Simulation summary

The reaction O-H* + Ru(tmm)(CO)3 → O-Ru(CO)3(tmm·H)* (Ru(tmm)(CO)3 = tricarbonyl(trimethylenemethane)ruthenium) at a full inhibitor layer of 2,2,6,6-tetramethyl-3,5-heptanedione (enol) (bound by Hthd + OH* → C11H19O2* + H2O; 1.4 per nm²) on amorphous SiO2 with 4.1 OH/nm² (1.45 nm² of surface per supercell) was studied in ωB97M-V//r²SCAN+rVV10 (remark: not checked against measurements; an unconfirmed saddle; one patch of a glass that a learned potential made; the reference layer relaxed to a lower form; the slab has a lower form), where its transition-state energy (relative to the separated reactants) equals 1.36 eV, its activation barrier (from the adsorbed state) equals 1.96 eV and its shift of the transition-state energy by the inhibitor (inhibited less uninhibited surface, each at its best site) equals 1.23 eV.